DFT results

r²SCAN run on 3C-SiC (F-43m) with Al on 0.926% of the Si sites (4.5×10²⁰ cm⁻³), periodic array of neutral dopants, at the undoped r2SCAN lattice, site symmetry -43m (remark: not checked against measurements) finished: ⟨dNN⟩ around Al = 1.976 Å, displacement of the Al atom from its ideal lattice site = 0.00 Å, average first-shell distance around the replaced atom in the undoped lattice = 1.887 Å
r²SCAN run on InGaZnO4 (R3m) with Al on 6.25% of the Ga sites (7.7×10²⁰ cm⁻³), crystal with Ga and Zn in separate layers, periodic array of neutral dopants, at the undoped r2SCAN lattice, site symmetry 3m (remark: not checked against measurements) finished: ⟨dNN⟩ around Al = 1.866 Å, minimum nearest-neighbour distance of Al = 1.839 Å, max. Al NN distance = 1.914 Å, displacement of the Al atom from its ideal lattice site = 0.01 Å, average first-shell distance around the replaced atom in the undoped lattice = 1.932 Å
r²SCAN run on Fd-3m Ge_(1−x)Al_x with x = 1.56% (6.8×10²⁰ substitutional Al atoms per cm³), periodic array of neutral dopants, at the undoped r2SCAN lattice, site symmetry -43m (remark: not checked against measurements) finished: ⟨dNN⟩ around Al = 2.449 Å, displacement of the Al atom from its ideal lattice site = 0.00 Å, average first-shell distance around the replaced atom in the undoped lattice = 2.458 Å
r²SCAN run on 1.5×10²¹ cm⁻³ Al-doped Si3Ge (P-4m2 host, Ge-site dopant fraction 12.5%), ordered alloy, periodic array of neutral dopants, at the undoped r2SCAN lattice, site symmetry -42m (remark: not checked against measurements) finished: ⟨dNN⟩ around Al = 2.421 Å, displacement of the Al atom from its ideal lattice site = 0.00 Å, average first-shell distance around the replaced atom in the undoped lattice = 2.396 Å
r²SCAN run on SiGe (F-43m) with Al replacing 3.12% of the Ge atoms (7.3×10²⁰ cm⁻³), ordered alloy, periodic array of neutral dopants, at the undoped r2SCAN lattice, site symmetry -43m (remark: not checked against measurements) finished: ⟨dNN⟩ around Al = 2.418 Å, displacement of the Al atom from its ideal lattice site = 0.00 Å, average first-shell distance around the replaced atom in the undoped lattice = 2.402 Å